When a (010)-oriented surface of yttrium germanide (Y5Ge6) (space group Cmmm) (terminated by a half-occupied layer of Y over Ge) is calculated with r2SCAN meta-GGA, the outward displacement of the outermost Y atoms relative to the slab centre is -0.52 Å.
We ran r2SCAN meta-GGA on a (100)-oriented surface of barium nickel rhenium oxide (Ba2NiReO6) (space group Fm-3m) (terminated by a half-occupied layer of Ba over O) and found that its outward displacement of the outermost Ba atoms relative to the slab centre is -0.20 Å.
We ran r2SCAN meta-GGA on the scandium monosilicide (001) surface (space group Pnma) (terminated by Sc over Si) and found that its outward displacement of the outermost Sc atoms relative to the slab centre is -0.12 Å.
We ran r2SCAN+rVV10 on a (010)-oriented surface of strontium cadmium arsenide (Sr2CdAs2) (space group Cmc21) (terminated by Sr over As and Cd) and found that its outward displacement of the outermost Sr atoms relative to the slab centre is -0.29 Å.
We ran r2SCAN meta-GGA on the (001) surface of LaCoZn2 (space group Cmcm) (ending in Zn over LaCo) and found that its outward displacement of the outermost Zn atoms relative to the slab centre is -0.20 Å.
When the lithium chromium diphosphate (100) surface (space group P21) (terminated by O over O) is calculated with r2SCAN+U, the outward displacement of the outermost O atoms relative to the slab centre is 0.09 Å.
We ran r2SCAN meta-GGA on a (111)-oriented surface of dysprosium iridium boride (DyIr2B2) (space group Fddd) (terminated by Dy over B) and found that its outward displacement of the outermost Dy atoms relative to the slab centre is -0.27 Å.
When the (110) surface of MgAl2O4 spinel (space group Fd-3m) (ending in half a plane of Al over O) is calculated with r2SCAN meta-GGA, the outward displacement of the outermost Al atoms relative to the slab centre is -0.35 Å.
When the F10 Se2 Sr1 (111) surface (space group C2/c) (terminated by F over a half-occupied layer of F, F (out of SeF2), a half-occupied layer of F, a half-occupied layer of F, SeF (out of SeF2), a half-occupied layer of F, Se and Sr) is calculated with r2SCAN+rVV10, the outward displacement of the outermost F atoms relative to the slab centre is -1.13 Å.
When a (100)-oriented surface of Dy-Co-Ga compound DyCoGa5 (space group P4/mmm) (terminated by a half-occupied layer of Ga over DyCoGa2) is calculated with r2SCAN meta-GGA, the outward displacement of the outermost Ga atoms relative to the slab centre is -0.02 Å.
We ran r2SCAN+U on the cobalt orthogermanate (11-20) surface (space group R-3m) (terminated by a half-occupied layer of CoO2 over CoGeO2) and found that its outward displacement of the outermost Co atoms relative to the slab centre is 0.13 Å.
We ran r2SCAN meta-GGA on the Ag1 Ca1 O4 P1 (112) surface (space group Cmcm) (terminated by O over O) and found that its outward displacement of the outermost O atoms relative to the slab centre is -0.53 Å.